First-principles data

compound & space group & system & method & remark & result & experiment \\
\hline
cubic CuCoCr$_4$S$_8$ & F$\bar{4}$3m & neutral H interstitial, vs. pure elements, 28 atoms/cell & HSE06 hybrid DFT & doubtful: it includes the strain energy of another functional's geometry & formation energy 1.05 eV & - \\
ferroelectric LiNbO3 & R3c & Ge substituting for Nb, 1 in 8 & r2SCANh & doubtful: the run may have ended in a false, metastable or unconverged electronic or spin state & theoretical max. energy gap near E$_F$ 3.752 eV; theoretical occupied-unoccupied gap 0.000 eV & undoped LiNbO3 (R3c): optical gap 3.8 eV (optical absorption) \\
monoclinic Sr$_3$Pt$_7$Au$_2$ & C2/m & neutral Pt-site vacancy (6-fold site), 36-atom simulation cell & HISS & - & average DOS within approximately ±0.4 eV of the Fermi level 0.326 states/eV per atom & - \\
tetragonal TlCuMnSe$_2$ & I$\bar{4}$m2 & In dopant on a Mn site, substituted fraction x = 1/5 & HSE06 hybrid DFT & not the ground state; doubtful: it includes the strain energy of another functional's geometry & substitution energy 1.93 eV & - \\
monoclinic Sr$_2$Bi$_2$O$_2$Te$_3$ & C2/m & neutral Te-on-Bi antisite, vs. pure elements, 27 atoms/cell & r2SCAN+D3(BJ) & - & formation energy 1.65 eV & - \\
cubic RbKCu$_2$H$_4$ & F$\bar{4}$3m & - & DFT (PBEsol) & doubtful: the cell's symmetry or starting geometry may have kept it from a lower structure & G$_{VRH}$ 23.45 GPa; modulus of elasticity (Hill average) 59.23 GPa & - \\
orthorhombic ordered Zr$_{0.5}$Ti$_{1.5}$Ge & Fmm2 & - & MACE-MPA-0 (machine-learned potential) & - & enthalpy of formation -0.56 eV per atom & - \\
tetragonal ScTaGa & P4/nmm & (100) slab, thickness t = 9.7 Å & PBEsol+SOC & - & work function 3.70 eV & - \\